Computed values

TiW4 [Fmmm] by GGA-PBEsol -> density of states within about 0.2 eV of the Fermi level 0.678 states/eV per atom
ordered In0.75Ga0.25Sb [Cm] by PET-OMat-S (machine-learned potential) -> elastic Debye temperature 186.9 K
WSSe [Cm], nanosheet, thickness of 2 layers by PBE+D3(BJ) (remark: doubtful) -> ionization energy 4.43 eV
beta-Si3N4 [P63/m], O substituting for N (site 2 of 2), 1 in 16 by DFT-LDA (remark: doubtful: it includes the strain energy of another functional's geometry) -> substitution energy 1.24 eV
Zr3TaSe8 [P2/m] by optB88-vdW -> density of states within about 0.4 eV of the Fermi level 0.292 states/eV per atom
CoNiSi4 [R-3m] by GGA-PBE -> lattice constant a 3.803 Å, lattice constant c 18.66 Å
LiBiHfTiO6 [R3] by SevenNet-l3i5 (machine-learned potential) (remark: doubtful: the cell and its end members may not have kept one structure) -> energy of mixing from LiBiTi2O6 and LiBiHf2O6 in the R3 structure 11.94 meV/atom
ordered Ta0.5Nb1.5Mo [P-3m1] by PET-OMat-S (machine-learned potential) -> shear modulus (Hill average) 30.84 GPa, Young's modulus (Hill average) 87.98 GPa, highest zone-centre vibration of the computed cell 231.6 cm⁻¹, energy of mixing from TaNb and NbMo in the Pm-3m structure 8.082 meV/atom, Poisson's ratio (Hill average) 0.426, longitudinal speed of sound in a polycrystal 4.803 km/s
(010) baddeleyite-type NbNO surface, film 5.0 angstroms in thickness by SevenNet-0+D3(BJ) (machine-learned potential) -> surface energy 2.54 J/m2
ordered NbAs0.5P0.5 [P1], Ti(Nb) (site 2 of 4), 1 out of 12 by GGA-PBEsol -> substitution energy -0.03 eV
(11-20) RbO3Cl surface [R3m], film 6.1 angstroms in thickness by HSE06@PBE -> electron affinity 0.90 eV
Al4P2S3 [P-6m2] by GGA-PBE -> shear modulus (Hill average) 21.34 GPa, Young's modulus (Hill average) 58.77 GPa, elastic constant C11 153.7 GPa, elastic constant C12 79.52 GPa, elastic constant C13 38.76 GPa, elastic constant C33 115.5 GPa